DFT results

Task: estimate the DFT (r2SCAN) result for Ni₃PdSb₃ in P6₃mc.
Answer: density 8.92 g/cm3, ΔE vs. competing phases 87 meV atom⁻¹, energy of cohesion 3.86 eV atom⁻¹ and DOS at EF 0.53 per eV per atom

Q: What does DFT (r2SCAN) give for Be₇Co₂Ga₃Pt₈ in P4/mmm?
A: The density is 13.80 g/cm3, the ΔE vs. competing phases is 55 meV atom⁻¹, the energy of cohesion is 5.12 eV atom⁻¹ and the DOS at EF is 0.22 per eV per atom.

Task: estimate the DFT (r2SCAN) result for the As₂FeNi(011) surface in P2₁/m.
Answer: surface formation energy 0.86 J m⁻²

Q: What does r²SCAN+rVV10 give for Be7C2N2 in Fd-3m?
A: The E_form is -0.65 eV atom⁻¹.